First-principles data

HSE06 gives Nb5Cu2 (space group I4/mmm) a DOS near E_F (about ±0.2 eV) of 0.705 states/eV per atom.
LDA gives TiVO4 (space group I-4m2) a DOS near E_F (about ±0.2 eV) of 0.531 states/eV per atom, an electron spin polarization in an energy window around E_F of 87.59 % and a maximum site-projected spin moment of 0.832 μB.
BLYP gives TaCoNi2 (space group P4/mmm) a DOS near E_F (about ±0.2 eV) of 0.258 states/eV per atom and a ⟨v_F⟩ of 2.886 10⁵ m/s.
r2SCAN predicts that LaCuAl (space group P-6m2) (on the lattice of LaPdAl) has a DOS near E_F (about ±0.2 eV) of 1.038 states/eV per atom and a ⟨v_F⟩ of 3.135 10⁵ m/s.
LDA gives TaVSi (space group P-62m) a DOS near E_F (about ±0.2 eV) of 1.297 states/eV per atom, a maximum site-projected spin moment of 0.000 μB and an electron spin polarization in an energy window around E_F of -20.64 %.
LDA gives TaCrIrNi (space group Pmmm) a DOS near E_F (about ±0.2 eV) of 0.812 states/eV per atom, a ⟨v_F⟩ of 3.820 10⁵ m/s, a G_VRH of 140.8 GPa, a VRH-averaged elastic modulus E of 364.7 GPa, a maximum site-projected spin moment of 0.000 μB and a ν_VRH of 0.295.
r2SCAN+rVV10 predicts that ZrHf4Co (space group P4/mmm) (with the lattice vectors of ZrTi4Co) has a DOS near E_F (about ±0.2 eV) of 0.811 states/eV per atom.
MS-B86bl gives Ga4AlN2As3 (space group R3m) (under 10 GPa pressure) a DOS near E_F (about ±0.2 eV) of 0.066 states/eV per atom.
PBEsol gives Mg4RhPd2Ag (space group R-3m) (under biaxial strain of +3% in the (11-20) plane) a DOS near E_F (about ±0.2 eV) of 0.416 states/eV per atom, an E(ε) − E(0) of 13.76 meV/atom and a ⟨σ_∥⟩ (tension positive) of 4.376 GPa.
BEEF-vdW gives NbV4Au5 (space group P4/mmm) a DOS near E_F (about ±0.2 eV) of 1.275 states/eV per atom.
r2SCAN gives CoTiAl6 (space group P-6m2) a DOS near E_F (about ±0.2 eV) of 0.402 states/eV per atom.
SCAN+rVV10 predicts that Sr3Cu2O5 (space group Immm) has a DOS near E_F (about ±0.2 eV) of 0.226 states/eV per atom.
PBEsol predicts that Na2CuSbS4 (space group Amm2) has a DOS near E_F (about ±0.2 eV) of 0.655 states/eV per atom.
r2SCAN predicts that WCrNi (space group Imma) (under biaxial strain of -2% in the (010) plane) has a DOS near E_F (about ±0.2 eV) of 1.066 states/eV per atom and a ⟨σ_∥⟩ (tension positive) of -9.112 GPa.
SCAN gives MgIn2Ga (space group I-4m2) a DOS near E_F (about ±0.2 eV) of 0.349 states/eV per atom and a ⟨v_F⟩ of 13.10 10⁵ m/s.
r2SCAN predicts that RuNiAu5Al (space group Pmm2) has a DOS near E_F (about ±0.2 eV) of 0.814 states/eV per atom.
WC gives Ru7Rh2Ni (space group P3m1) a DOS near E_F (about ±0.2 eV) of 0.990 states/eV per atom.
r2SCAN predicts that In3Sb2As (space group I4/mmm) (ε_[110] = +0.8%, uniaxial) has a DOS near E_F (about ±0.2 eV) of 0.549 states/eV per atom, an E(ε) − E(0) of 0.566 meV/atom and a uniaxial normal stress (compression negative) of 0.860 GPa.
HSE06 gives HfSc2Cu (space group P4/mmm) a DOS near E_F (about ±0.2 eV) of 0.750 states/eV per atom.
OFR2 gives Ti2MoCo (space group Fm-3m) a DOS near E_F (about ±0.2 eV) of 0.980 states/eV per atom and a ⟨v_F⟩ of 3.154 10⁵ m/s.
PBEsol predicts that VRu3 (space group I4/mmm) has a DOS near E_F (about ±0.2 eV) of 1.097 states/eV per atom and a ⟨v_F⟩ of 4.303 10⁵ m/s.
optPBE-vdW predicts that CoRh2Pd2 (space group I4/mmm) (on the lattice of CoPt2Pd2) has a DOS near E_F (about ±0.2 eV) of 1.727 states/eV per atom, an electron spin polarization in an energy window around E_F of 2.73 % and a maximum site-projected spin moment of 1.926 μB.
BLYP predicts that LaPt4CuGa2 (space group C2/m) (under biaxial strain of +1.5% in the (001) plane) has a DOS near E_F (about ±0.2 eV) of 0.429 states/eV per atom.
HSE06 gives Ni5In3 (space group Cmmm) (-0.8% biaxial strain in the (010) plane) (remark: doubtful: the k-mesh, or the interpolation on it, may be too coarse) a DOS near E_F (about ±0.2 eV) of 0.417 states/eV per atom.